Computed values

crystal; method; remark; refractive index at a wavelength of 1550 nm
melt-quenched amorphous Ga–As–Sb–Se (25 at.% Ga, 13 at.% As, 7 at.% Sb and 55 at.% Se); r2SCAN with HSE06's shift; a learned potential made the glass; 2.888